Formula	Symmetry	Functional	Remark	Energy of mixing from Pb5SnS6 and Pb5SnSe6 in the P2/m structure [meV/atom]
SnPb₅Se₅S	No. 6	r2SCAN-L	doubtful: it includes the strain energy of another functional's geometry	3.586